bimolecular surface reaction of Al(CH₃)₂ and MoCl₄ adsorbates to Al(CH₃)₂Cl and MoCl₃ adsorbates on the (110) face of molybdenum
functional: optB88-vdW//rev-vdW-DF2
remark: this method puts whole depositions too far uphill
Δ_rE for separately adsorbed species: 0.64 eV

bare ruthenium(0001), reaction NiCp2 → Ni(C5H5)* + C5H5* (NiCp2 = bis(cyclopentadienyl)nickel), 1.01 nm² surface unit cell
functional: rev-vdW-DF2//r2SCAN+rVV10
remark: not checked against measurements
annealed-surface reaction energy, separated reactants to adsorbed products: -4.18 eV

amorphous SiO₂ with 4.1 OH/nm², reaction O-[C4H12NSi]* + MoCp2H2 → O-MoH(C5H5)2* + [C4H12NSi]H (MoCp2H2 = bis(cyclopentadienyl)dihydridomolybdenum) at a full inhibitor layer of bis(dimethylamino)dimethylsilane (bound by SiMe2(NMe2)2 + H* → SiC4H12N* + C2H7N; 2.1 per nm²), less one molecule per cell,, 1.45 nm² surface unit cell
functional: HSE06-D3(BJ)//r2SCAN+rVV10
remark: not checked against measurements; one patch of a glass that a learned potential made; the reference layer relaxed to a lower form; the slab has a lower form
reaction energy to the adsorbed products, relative to the separated reactants: 0.75 eV
overall reaction energy, separated reactants to separated products: 1.44 eV

amorphous-phase GeS₂, reaction S-S + HF → S-F + H-S of one molecule with one S-S bond, minimum from a search over such bonds
functional: r2SCAN+rVV10
remark: this method missed its lab check on reaction energies; a learned potential made the glass
reaction energy ΔE referenced to the isolated molecule and the bare glass, negative if favorable: 0.85 eV